Ti on Hf's site near the interface of monoclinic HfO2(001) on amorphous SiO2, 0.8 Å into the monoclinic HfO2 from interface 2, at a site bonded to 7 O by HSE06 (remark: one site in one model; one charge is only metastable; a lower electronic state wasn't relaxed; this method missed its lab check; includes rebonding) -> vertical level above valence band of monoclinic HfO2 (charge -2 to -1) 4.63 eV, relaxation energy after the vertical transition (charge -2 to -1) 1.75 eV, mass-weighted displacement ΔQ between the charge states (-1/-2) 11.6 amu^½ Å